According to optB88-vdW//rev-vdW-DF2, CH<sub>2</sub>CCH<sub>2</sub> adsorbed on RhAl(110) exposing both Al and Rh atoms (remark: the same calculation in rev-vdW-DF2 missed its lab check) has an adsorption energy (negative if bound) of -1.57 eV and a formation energy (against CH4(g) and H2(g)) of 3.07 eV.